DFT results

HSE06 on r2SCAN geometries run on amorphous oxide of In and Zn in the atomic ratio 2:1, In atom (neighbours O at 2.08, 2.08, 2.09, 2.21 and 2.25 Å; nearest metal In at 3.14 Å; 2.89 Å from the defect) at interstitial H (charge +1; as a hydroxyl; nearest metals Zn at 2.4 Å, In at 2.6 Å, Zn at 2.8 Å, In at 2.9 Å and In at 2.9 Å) (remark: such values missed their lab check, which had only other elements; a learned potential made the glass) finished: ¹¹⁵In quadrupole coupling C_Q (eQV_zz/h) = 325 MHz, electric-field-gradient (EFG) asymmetry η = 0.27
HSE06 ΔSCF on r2SCAN geometries run on GaP, (Te_P–Zn_Ga) defect complex, charge 0, atom: Ga with 3 P at 2.34 Å and 1 Te at 2.61 Å, 2.6 Å from the defect (remark: such values missed their lab check, which had only other elements; one k-point can split like atoms by about 0.3 eV) finished: Ga 2p binding energy shift with respect to the pristine bulk = 0.22 eV
DFT-PBEsol run on charge-compensated Zn-doped tetragonal ZrO2 (P42/nmc) with Zn on 3.12% of cation sites and vacancies on 1.56% of O sites, clamped to the polar phase's (001) plane at 0% biaxial strain, in its own lowest orientation, one quasi-random Zr31ZnO63 cell (remark: the same calculation in r2SCAN+rVV10 missed its lab check) finished: energy referenced to the polar Pca21 film = 18.8 meV per formula unit
ωB97M-V//ωB97X-D3(BJ) run on vapor-phase silylation Ru(CH2CHCH2)2(1,5-cod) + Si2H6 → Ru(CH2CHCH2)(SiH3)(1,5-cod) + SiH3CH2CHCH2, cod: 1,5-cyclooctadiene finished: Eckart tunneling coefficient of the highest-lying transition state at 100 °C = 1, Eckart tunneling coefficient of the highest-lying transition state at 200 °C = 1, Eckart tunneling coefficient of the highest-lying transition state at 300 °C = 1, Eckart tunneling coefficient of the highest-lying transition state at 400 °C = 1
hybrid DFT (HSE06) run on cubic diamond (C), vacancy-mediated Te diffusion on the C sublattice, path: the lowest for long-range travel, charge 0 (remark: depends on the cell's size; the same calculation in r2SCAN missed its lab check) finished: lowest principal value of the elastic dipole difference, saddle point minus orientation-averaged ground state (positive = expansive) = -39.5 eV, intermediate principal value of the saddle-point elastic dipole tensor relative to the orientation-averaged ground state (positive = expansive) = 24.9 eV, ΔP_max, largest principal elastic dipole of the transition state after subtracting the orientation-averaged ground-state dipole (positive for dilatation of the crystal) = 41.7 eV
HSE06 on r2SCAN geometries run on α-Ga2O3 (R-3c) with Cl on 2.08% of the O sites (1.3×10²¹ cm⁻³), periodic array of neutral dopants, at the undoped r2SCAN lattice, no spin-orbit coupling (remark: this method missed its lab check) finished: calculated energy gap change of the dopant-free host with an equal number of excess electrons in a homogeneous neutralizing background = -0.138 eV, electron optical mass in the jellium-doped pure host at equal carrier density = 0.411 m₀, unscreened plasma frequency of the undoped host with the same number of electrons in a jellium background = 2.08 eV
hybrid DFT (HSE06) run on β-Ga2O3, Ta_Ga, charge +1, spin 1/2, on the Ga site with 6 O at a mean 2.00 Å, about Cs symmetry, nucleus: Ga with 6 O at 1.91 to 2.08 Å, 3.14 Å from the atom with the most spin, mean of 2 alike (remark: sensitive to the k-mesh; the isotropic part lacks core polarization) finished: smallest-magnitude principal value of the ⁶⁹Ga hyperfine tensor = 312 MHz, intermediate-magnitude principal value of the ⁶⁹Ga hyperfine tensor = 314 MHz, ⁶⁹Ga A-tensor eigenvalue of largest magnitude = 322 MHz
r2SCAN+rVV10 run on α-Al2O3(0001) slab with a fluorinated surface holding 10.2 F per nm², ligand transfer F* + TiCl4 → Cl* + TiFCl3, which hands Cl to a top Al atom (originally bonded to 2 O and 2 F; already with 1 Cl in place of as many F), 1.37 nm² cell (remark: not checked against measurements; the starting surface has a lower form) finished: binding energy of the reactant on the surface before reaction (negative if bound) = -0.85 eV, energy of the separated products relative to the separated reactants = 1.07 eV
r2SCAN+rVV10 run on β-Si3N4(0001) with surface densities of 6.0 nm⁻² for NH2 and 6.0 nm⁻² for NH, band of the twist of CH2 bonded to two C (mixed with the bend of NH bonded to two Si; the lower in wavenumber of 2 such; one mode per cell) at the reacting site after the step Ru(chd)(CO)3 → Ru(chd)(CO)2* + CO (chd = 1,3-cyclohexadiene), 1.5 nm² cell (remark: not checked against measurements; the product may have lower forms) finished: IR intensity per cell from the dynamic dipole normal to the surface = 2.0 km/mol
B2GP-PLYP-D3(BJ)//ωB97X-D3(BJ) run on the gas-phase ion-pair formation e⁻ + Hf(NHMe)(NMe2)3 → Hf(NMe2)3⁺ + NHMe⁻ + e⁻ (remark: not checked against measurements) finished: thermochemical reaction threshold ΔE(0 K) = 9.16 eV
DFT (r2SCAN) run on amorphous In-Zn oxide (In:Zn = 1:3), O atom (bonded to 2 In and 2 Zn; 3.65 Å from the defect) at an O vacancy with one H 3.7 Å away (charge -1; as H on metal; the missing O was bonded to 4 Zn; the metals nearest to the vacant site are Zn at 1.3 Å, Zn at 1.7 Å, Zn at 1.7 Å, Zn at 2.8 Å and In at 3.3 Å) (remark: such values missed their lab check; a learned potential made the glass; it may ionize in a larger cell; metals trap two of the electrons, and in HSE06 such forms are almost never as stable as charge +1; includes a lasting rearrangement of the glass) finished: ¹⁷O quadrupolar coupling constant C_Q = -1.68 MHz, electric-field-gradient (EFG) asymmetry η = 0.42
PBEsol on HSE06 geometries run on amorphous SiO2 with an amorphous HfO2 overlayer, interstitial H (charge -1; 2.9 Å into the amorphous HfO2 from the interface; nearest its centre are H at 0.0 Å, Hf at 1.9 Å and Hf at 2.1 Å) in a stack (remark: atoms' shifts narrowly missed their lab check; one small model of the interface; includes a wider rearrangement of the stack) finished: initial-state ΔBE(O 1s) due to the defect (single atom, lower ΔBE of 2 site types 2.4 Å from defect center) = -0.26 eV, change in O 1s binding energy on introducing the defect (initial-state model, single atom, higher in value of 2 kinds of site 2.4 Å from the defect centre) = 0.43 eV, change in initial-state O 1s binding energy caused by the defect at one atom 2.6 Å from its centre = 0.04 eV, change in initial-state O 1s binding energy caused by the defect at one atom 2.9 Å from its centre = 0.00 eV, change in initial-state O 1s binding energy caused by the defect at one atom 3.3 Å from its centre = -0.23 eV, change in initial-state Hf 4f binding energy caused by the defect at one atom 3.3 Å from its centre = -0.45 eV
r2SCAN on HSE06 geometries run on h-BN in P63/mmc, (B_N–V_N) defect complex, at the measured lattice, charge 0, spin 1/2, about Cs symmetry, nucleus: N with 3 B at 1.44 to 1.45 Å, 3.59 Å from the atom with the most spin, mean of 2 alike finished: ¹⁴N quadrupole coupling constant e²qQ/h = -0.03 MHz, net unpaired spin inside the atomic Voronoi polyhedron = 0.018 electrons
hybrid DFT (HSE06) run on m-ZrO2, (Ge_Zr–Ge_Zr) defect complex, in its lowest form at each charge (remark: the supercell may bias an open shell's anisotropy; not checked against measurements) finished: formation energy relative to the unstrained crystal at -1.5% hydrostatic volume strain, charge +1, Fermi energy at the valence band edge = -130 meV, formation energy relative to the unstrained crystal at +1.5% hydrostatic volume strain, charge +1, Fermi energy at the valence band edge = 66 meV, formation energy at -2% (001) biaxial strain relative to the unstrained crystal, charge state +1, Fermi level at the valence band maximum = -1000 meV, formation energy at +2% (001) biaxial strain relative to the unstrained crystal, charge state +1, Fermi level at the valence band maximum = 592 meV, strain-induced shift in formation energy for charge state q = +1 with EF at the valence band maximum, uniaxial stress along [100], ε = -1% = -77 meV, strain-induced shift in formation energy for charge state q = +1 with EF at the valence band maximum, uniaxial stress along [100], ε = +1% = 69 meV
hybrid DFT (HSE06) run on O_i near the interfaces of HfO2 with a SiO2 interlayer on Si(001), 0.9 Å into the amorphous HfO2 from interface 2, the first interface of SiO2 with HfO2, bonded to 1 Hf + 1 O + 1 Si at charge 0, bonded to 1 Hf + 2 Si at charge -2, Fermi level at the VBM of Si, against O2 molecules (remark: one site in one model; the defect moves or rebonds away from this site; its depth differs with its charge; not checked against measurements) finished: defect formation energy in charge state -1 = 0.64 eV
r2SCAN+rVV10 on r2SCAN geometries run on clean Ru(0001) surface, one impact of a neutral 5 eV Cl atom, incident along the normal, aimed at a point 0.1 Å from the highest Ru atom, on a line that passes 0.10 Å from Ru at the top and 1.48 Å from Ru 2.0 Å below the top, slab at 0 K, at the moment of the greatest force on the projectile (remark: not checked against measurements; one trajectory, not a mean) finished: potential energy referenced to the undisturbed surface and a distant projectile = 2.95 eV